With SG4, we obtain for Hf2TaWSi2 (Pmn21) (2 + 2 superlattice) a reflectance at 589 nm of 54.21 %, a refractive index at 589 nm of 3.727, an extinction coefficient at 589 nm of 3.196, a refractive index at 193 nm of 2.042 and an extinction coefficient at 193 nm of 2.183.
Calculations on BiSnNiSb (Pm) (1:1 superlattice) with LDA yield a reflectance at 589 nm of 51.83 %, a refractive index at 589 nm of 2.645, an extinction coefficient at 589 nm of 2.946, a refractive index at 193 nm of 0.902 and an extinction coefficient at 193 nm of 1.850.